amorphous In-Ga oxide (In:Ga = 3:1), O atom (bonded to 2 In and 1 Ga; 2.92 Å from the defect) at an O vacancy holding two H (charge +2; as one H on metal and a hydroxyl; the missing O was bonded to 3 In and 1 Ga; nearest metals Ga at 2.0 Å, In at 2.1 Å, In at 2.2 Å, In at 2.4 Å and In at 3.6 Å) by r²SCAN (remark: such values missed their lab check; a learned potential made the glass) -> ¹⁷O quadrupolar coupling constant C_Q 4.79 MHz, EFG tensor asymmetry 0.38
the aqueous oxidation of the Si-Ge bond of SiH(GeH3)2-GeH3 (a cluster model of SiGe) by H2O2 with NH3, 3 further explicit waters, etchant at 1 mol/L, its parts already together, multistep oxidation by LC-ωPBE-D3(BJ)/SMD//B3LYP-D4 (remark: this method missed its lab check; ωB97M-V's barriers for Ge and SiGe are far above those from measured etch rates) -> largest free energy barrier at 25 °C measured from the reactants or any preceding minimum 106.6 kJ/mol, decadic logarithm of the Eyring–Polanyi rate per bond in s⁻¹ at 25 °C with the pre-formed etchant complex at 1 mol dm⁻³ -5.9
clean (111) surface of copper, surface Cu atom (bonded to 9 Cu, and to O of the adsorbate; 0.1 Å above the adsorbate-free surface's top heavy atom; one of 2 alike) beside the adsorbed product of the step OH* → O* + H* (earlier: OH is adsorbed alone), 1.14 nm⁻² coverage by RPBE ΔSCF on r2SCAN+rVV10 geometries (remark: the product may have lower forms) -> BE(Cu 2p3/2) relative to the Fermi edge with single-line experimental calibration 932.42 eV, E_B(Cu 2p3/2) − E_B(substrate Cu 2p3/2) -0.39 eV
(0001) face of bare cobalt, ordered monolayer of the amine C10H6F17N (R-NH2 → RNH2*, R = 1H,1H,2H,2H-perfluorodecyl), packing density 3.17 molecules/nm², 1 per supercell by BEEF-vdW on rev-vdW-DF2 geometries (remark: not checked against measurements) -> energy of reaction per attached molecule starting from the unfunctionalised substrate and the gas (negative if downhill) -1.31 eV, work function of the bare surface 5.14 eV
AlCTi₂ (space group P6₃/mmc, No. 194), one Cl atom captured by the Al monovacancy, Cl with 6 Ti and 6 Al neighbors, including Al vacancy formation, chemical potentials from gaseous Cl₂ for Cl and the pure element for Al by RPBE on rescaled r2SCAN geometries (remark: not checked against measurements) -> dissolution energy neglecting zero-point vibrations 0.49 eV, solution energy E_sol with r²SCAN ZPE 0.51 eV
SiO₂(101) (α-cristobalite) with OCH₃ at 4.9 per nm², one impact of a neutral 25 eV Ar atom, incidence along the normal, b = 1.24 Å to H at height 1.9 Å above the top and b = 1.33 Å to C at height 0.8 Å above the top, aimed 0.1 Å from the highest Si atom, slab at 0 K by r2SCAN molecular dynamics (remark: the total energy wasn't well conserved; one trajectory, not a mean) -> maximum E_recoil over all Si atoms of the slab 1.95 eV, maximum E_recoil over all O atoms of the slab 6.69 eV, maximum E_recoil over all C atoms of the slab 3.13 eV, maximum E_recoil over all H atoms of the slab 1.09 eV
ordered AlSb₀.₇₅As₀.₂₅ (space group P4̄3m, No. 215), Zr-on-Al substitution, ordered alloy, at the chemical-potential limit that minimizes the defect formation energy, μ_Zr = -1.66 eV and μ_Al = -0.15 eV referenced to the elements by r2SCAN+rVV10 with HSE06 band edges (remark: not checked against measurements) -> formation energy at the VBM for charge state +1 1.63 eV, formation energy at the VBM for charge state -1 4.30 eV, formation energy at the VBM for charge state -2 6.34 eV, formation energy for E_F in the middle of the band gap 2.34 eV
bulk PdCl2 (space group Pnnm), etch reaction PdCl2(s) + 2 HBr(g) → PdBr2(g) + 2 HCl(g) by HSE06-D3(BJ)//r2SCAN+rVV10 (remark: only r2SCAN+rVV10 has a lab check's verdict; another spin state is close in energy) -> net reaction energy per atom removed 2.49 eV
gaseous Cu(acac), name: (acetylacetonato)copper by binary-encounter-Bethe (BEB) theory on G0W0 levels//ωB97X-D3(BJ) (remark: not checked against measurements) -> maximum total electron-impact ionization cross section 19.8 Å², electron impact energy at maximum σ_ion 88 eV
amorphous multicomponent oxide with In, Ga and Zn cations in a mole ratio of 2:3:1, O atom (neighbours Ga at 1.87 Å (which has 4 O), Ga at 1.93 Å (4 O), Ga at 1.94 Å (5 O); 2.69 Å from the defect) at an O vacancy (charge +2; the missing O was bonded to 1 In, 2 Ga and 1 Zn; nearest metals Zn at 2.2 Å, Ga at 2.3 Å, Ga at 2.3 Å, In at 2.5 Å and Ga at 3.3 Å), spectral broadening 1 eV, measured ZnO peak used as the energy calibration standard by r2SCAN with a full core hole (remark: such values missed their lab check; a learned potential made the glass; includes a lasting rearrangement of the glass) -> leading-edge position of the O K-edge XAS at σ_abs = 0.25 Mb 532.74 eV, center of mass of the O K-edge XAS spectrum between 528 and 548 eV 538.85 eV, photon energy of the 1st of 2 absorption maxima at the oxygen K edge 535.2 eV, O K-edge photoabsorption peak location (no. 2 of 2) 538.8 eV
beta-silicon nitride, Pd-on-Si substitution, charge -1, spin 3/2, about Cs symmetry, nucleus: Si with 4 N at 1.68 to 1.75 Å, 2.96 Å from the atom with the most spin by PBEsol on HSE06 geometries (remark: the ground state is unsure) -> atomic spin population (Voronoi partitioning) 0.016 electrons
BPSG dielectric containing three boron and two phosphorus atoms per 14 silicon atoms (represented by Si₂₈B₆P₄O₇₅), reaction P=O + H2 → P(H)-OH of one molecule with one P=O bond, at one 1.46 Å bond picked for a low transition state, with the attacked P bonded to O at 1.46, O at 1.56, O at 1.57 and O at 1.58 Å, and the double bond's O to 1 P, at the transition state by r2SCAN+rVV10 (remark: the glass is a bond-switching model; other bonds change too; the highest of 2 saddles) -> imaginary vibrational frequency with the remaining glass atoms frozen 401 cm-1, distance from the attacked P to the double bond's O 1.52 Å, P···H separation of the attacked centre and the guest molecule's attacking atom 2.66 Å, distance d(H–H) between the molecule's attacking atom and the atom being transferred 1.04 Å, distance between the O of the double bond and the transferred H 1.18 Å
additional tantalum atom in the amorphous Ru₇₂B₂₈ matrix, initially placed in the largest voids and relaxed, averaged over sites by RPBE on r2SCAN geometries (remark: the same calculation in r2SCAN missed its lab check; a learned potential made the glass; other atoms move most in some hops; some hops end in hardly any well; single hops understate the barrier to diffusion) -> E_m of the easiest single hop 2.10 eV
silicon-I, defect pair of a substitutional Bi impurity and a substitutional S impurity, spin state with total moment 0 μB for defect charge +1 and 1 μB for defect charge 0 by DD-r2SCAN (remark: it has rearranged away from the named sites; such values missed their lab check) -> spectral width of the emission at T = 0 K (e⁻ capture, initial q = +1) 0.07 eV, emission linewidth at 0 K for hole capture by the 0 charge state 0.09 eV
fluorinated α-Al₂O₃(0001) with 15.3 F/nm², ligand transfer F* + CH3COCl → Cl* + CH3COF, which hands Cl to a top Al atom (originally bonded to 3 O and 3 F), 1.37 nm^2 surface supercell by r2SCAN+rVV10 (remark: the saddle covers only part of the step) -> ZPVE correction to the activation barrier from the adsorbed state -0.04 eV, ZPE(TS) − ZPE(separated reactants) -0.02 eV
isolated B adatom on Pd(111) by GGA-PBEsol (remark: not checked against measurements) -> atomic adsorption energy with respect to the isolated atom (negative means binding) -6.991 eV